Computed values

Task: estimate the r²SCAN result for N on Ge's site next to Sn on Ge's site in diamond-cubic Ge (space group Fd-3m) (at the measured lattice, charge 0, C3v symmetry, local vibrational mode: the highest of 2).
Answer: Δω_harm (¹⁴N → ¹⁵N at the defect N) -12.6 cm-1

Task: estimate the ωB97X-D3(BJ) result for gaseous LaEt3 (name: triethyllanthanum).
Answer: r(La-C) (center to ligand) 2.489 Å and C–La–C valence angle 119 °

Task: estimate the HISS result for a Si dangling bond (backed by one Ge, one O and one Si) near the interface of HfO2/SiO2 on Si0.75Ge0.25(001) strained to Si (0.6 Å into the Si0.75Ge0.25 from interface 1, the upper (001) face of Si0.75Ge0.25 against SiO2, total charge 0, reaction: Si• + H2O → Si-OH + H) (remark: one path at one site in one model; the released atom ends up bonded, not free; an end point may not be fully relaxed; the path dips below its start; not checked against measurements).
Answer: E_TS − E_IS 0.58 eV

Q: What does r²SCAN molecular dynamics give for the recoil ejection of HfCl4 from the surface of a-HfO2 with each replaced O exchanged for 2 Cl, 5.0 per nm², starting from the bare surface (HfCl4 with its bridging ligands kicked collectively along the outward normal, 1 Hf–O + 1 Hf–Cl + 1 Cl–Hf bonds to the surface, Hf depth 1.94 Å below the top atom, cell area 1.19 nm², 0 K) (remark: not checked against measurements; may be off, as the trajectory didn't conserve energy well; a learned potential made the glass; the threshold for a recoil of one of its atoms alone could be quite different)?
A: The threshold recoil energy is 2.49 eV and the ratio of the recoil energy threshold to the removal energy with atoms held fixed is 0.64.

Q: What does r²SCAN molecular dynamics give for the recoil ejection of Ti from the surface of initially bare TiN(100), with N replaced by O at 2.8 per nm² (single MD trajectory, 8.224 eV outward normal recoil of Ti (3 Ti-N, 2 Ti-O surface bonds, depth 0.22 Å below the top atom), cell area 0.71 nm², 0 K)?
A: The E_kin,⊥ of the Ti atom at 108.16 fs is 0.83 eV, the E_kin,⊥ of the Ti atom at 136.23 fs is 0.68 eV and the E_kin,⊥ of the Ti atom at 167.1 fs is 0.60 eV.

Q: What does PBEsol on HSE06 geometries give for an N vacancy with added 2 F (charge +1; 1.1 Å into the GaN from the interface at the Ga face (0001) of GaN; nearest its centre are F at 0.9 Å, F at 1.4 Å and Ga at 1.9 Å) in a stack of Al2O3 on GaN(0001) (remark: atoms' shifts narrowly missed their lab check; one small model of the interface; the glass has partly ordered; includes a wider rearrangement of the stack)?
A: The defect-induced initial-state O 1s core-level shift for one atom 4.0 Å from the defect center is 0.26 eV.

Task: estimate the r²SCAN ΔSCF on HSE06 geometries result for an O atom (bonded to 1 C at 1.52 Å and 2 Si at 1.83 to 1.91 Å; 4.5 Å from the defect's centre; 1.0 Å into the amorphous SiO2 from the interface) at an O vacancy (charge +2; 0.3 Å into the amorphous SiO2 from the interface) in a stack of SiO2 on (1-100)-oriented SiC (4H polytype) (remark: atoms' shifts narrowly missed their lab check; one small model of the interface).
Answer: O 1s BE shift vs. the same atom without the defect 2.57 eV

Task: estimate the PBEsol on HSE06 geometries result for the B–K complex (B_{Si}–K_{i}) in alpha-quartz silicon dioxide (charge +1, spin 1/2, about C1 symmetry, nucleus: O with 2 Si at 1.60 to 1.62 Å, 2.48 Å from the atom with the most spin).
Answer: isotropic hyperfine parameter a for ¹⁷O -9.30 MHz, anisotropic ¹⁷O hyperfine coupling constant b (A∥ = a + 2b) -18.3 MHz, eQV_zz/h at the ¹⁷O nucleus -4.22 MHz and site spin magnetisation (Voronoi-cell integration) 0.107 electrons